Computed values

| Formula | Space group | Case | Functional | Electron effective mass [m_e] |
|---|---|---|---|---|
| Nb2SeS3Br4 | Cm | 2D form, 1 layer | PBE+D3(BJ) | 0.88 |